Computed values

compound & space group & method & volume per atom [Å^3/atom] \\
\hline
PbGeSSe & Pmn2$_1$, #31 & rev-vdW-DF2 & 25.0 \\
Ag$_4$Bi intermetallic & Ccce, #68 & PET-MAD-S 1.6 (machine-learned potential) & 21.4 \\